At the transition-state theory on rev-vdW-DF2//r2SCAN+rVV10 (no better than guessing on published processes) level, the initial uptake of SiH3Cl with no inhibitor on fully Cl-terminated Si$_{0.5}$Ge$_{0.5}$(100)-(2×1), every dimer atom bearing one Cl, relative to amorphous SiO$_{2}$ carrying 4.1 OH per nm² (at 10 Pa precursor) (remark: this method missed its lab check on sticking probabilities; first steps on ideal surfaces, not a film's selectivity; one patch of a glass that a learned potential made; the limits are for a further step that takes 1 s or no time; the slab has a lower form; this approach missed its lab check on selectivity; uptake on Cl-terminated SiGe may be too low) shows a lower limit of log10 of the uptake rate on Cl-terminated SiGe over that on SiO2 (400 °C) of -17.1, a lower limit of log10 of the uptake rate on Cl-terminated SiGe over that on SiO2 (500 °C) of -16.7, a lower limit of log10 of the uptake rate on Cl-terminated SiGe over that on SiO2 (600 °C) of -16.3, a upper limit of log10 of the uptake rate on Cl-terminated SiGe over that on SiO2 (400 °C) of -4.6, a upper limit of log10 of the uptake rate on Cl-terminated SiGe over that on SiO2 (500 °C) of -4.0 and a upper limit of log10 of the uptake rate on Cl-terminated SiGe over that on SiO2 (600 °C) of -3.5.